the gas-phase oxidative addition Co(CH2CHCH2)(CO)2 + CH4 → CoH(CH2CHCH2)(CH3)(CO)2 by ωB97X-D3(BJ) (remark: a species has a lower, rearranged form; the path may end in a higher isomer of the product) -> Hirshfeld atomic charge q(Co) in the product 0.03 e